DFT results

Calculations on strontium metavanadate (SrV2O6) [C2/m, monoclinic] with r2SCAN yield a density of 3.43 g/cm3, an E_compound − E_competing phases of 18 meV/atom and a cohesive energy (E_coh) of 5.93 eV per atom.
With r²SCAN+U ΔSCF, scaled to measurement, we obtain for Ba2MgB2O6 [R-3m, rhombohedral] an estimated energy of the first Ce³⁺ 4f–5d absorption band of 4.14 eV.